Ca4Mg4Si3Ge (space group I4mm), +1% biaxial strain in the (001) plane
functional: r2SCAN0
computed smallest valence-to-conduction band gap at the same k-point: 1.238 eV

CaInBr3 (space group R3m)
functional: DD-RSH-CAM
computed smallest valence-to-conduction band gap at the same k-point: 5.673 eV

Cd2InTaO6 (space group R3), on the lattice of Mn2InTaO6
functional: HSE06
computed smallest valence-to-conduction band gap at the same k-point: 4.112 eV

PbMg2S3 (space group P3m1)
functional: HSE06
computed smallest valence-to-conduction band gap at the same k-point: 2.368 eV
orientationally averaged effective hole mass (harmonic average): 1.143 m_0

C10H12P2 (space group P-1)
functional: MS-PBEl
computed smallest valence-to-conduction band gap at the same k-point: 2.861 eV

Sn3Br2I4 (space group P-3m1)
functional: evGW0@PBEsol
computed smallest valence-to-conduction band gap at the same k-point: 2.693 eV

Cd3Zn2Se4Te (space group Imm2)
functional: HSE06
computed smallest valence-to-conduction band gap at the same k-point: 1.261 eV
orientationally averaged effective hole mass (harmonic average): 0.506 m_0

CIF3 (space group Cmc2_1)
functional: HSEsol
computed smallest valence-to-conduction band gap at the same k-point: 4.663 eV

Mg4ZnS5 (space group R3m), -0.75% uniaxial strain along [11-20]
functional: GW (G0W0 from r2SCAN)
computed smallest valence-to-conduction band gap at the same k-point: 4.453 eV

CdHg2S2Se (space group R3m), -2.25% biaxial strain in the (0001) plane, other dimensions held
functional: HSE06
computed smallest valence-to-conduction band gap at the same k-point: 0.693 eV
energy relative to the unstrained structure: 11.79 meV per atom
mean in-plane stress σ∥ (positive = tensile): -3.100 GPa

87R-SiC (space group R3m)
functional: LDA
computed smallest valence-to-conduction band gap at the same k-point: 3.128 eV
observed: SiC (3C, F-43m): smallest direct gap = 5.8 eV (X5v-X1c critical point transition, assigned with band calculation, reflectivity)

MgZn4SSe4 (space group R3m), +0.75% biaxial strain in the (10-10) plane
functional: GW (G0W0 from r2SCAN)
computed smallest valence-to-conduction band gap at the same k-point: 2.758 eV

Pb4Sb6S13 (space group P1), at 1 GPa
functional: r2SCAN+rVV10
computed smallest valence-to-conduction band gap at the same k-point: 1.175 eV

Pt3SeS5 (space group R3)
functional: rMGGAC
computed smallest valence-to-conduction band gap at the same k-point: 1.254 eV

Ca2Al2O5 (space group Ima2), at 2 GPa
functional: PBEsol
computed smallest valence-to-conduction band gap at the same k-point: 3.649 eV

LaYO2Te (space group I4mm), -2.4% biaxial strain in the (001) plane
functional: r2SCANh
computed smallest valence-to-conduction band gap at the same k-point: 3.157 eV

PbZn6Te7 (space group R3m), on the lattice of CdZn6Te7
functional: HSE06
computed smallest valence-to-conduction band gap at the same k-point: 1.752 eV

TlPbI2Br (space group Pmmm), at 1 GPa
functional: r2SCAN
computed smallest valence-to-conduction band gap at the same k-point: 1.743 eV

cubic perovskite NaTaO3
functional: mTASK
computed smallest valence-to-conduction band gap at the same k-point: 4.155 eV
observed: NaTaO3 (orthorhombic, Pnma): band gap = 4.1 eV (direct)

In2HfBr2I4 (space group C2/m)
functional: BEEF-vdW
computed smallest valence-to-conduction band gap at the same k-point: 2.170 eV

Pb2Mg6Se4Te3S (space group Fmm2)
functional: PBEsol
computed smallest valence-to-conduction band gap at the same k-point: 1.334 eV

C4H10NO5Re (space group Pca2_1), at 2 GPa
functional: HSEsol+SOC
computed smallest valence-to-conduction band gap at the same k-point: 5.166 eV

C4H6I2N2Zn (space group Cmcm), at 2 GPa
functional: HSE06+D3(BJ)
computed smallest valence-to-conduction band gap at the same k-point: 4.848 eV

ScAl6GaN8 (space group P3m1), +3.6% uniaxial strain along [0001]
functional: HSE06
computed smallest valence-to-conduction band gap at the same k-point: 4.210 eV
median of the energy distribution of optical transitions: 9.518 eV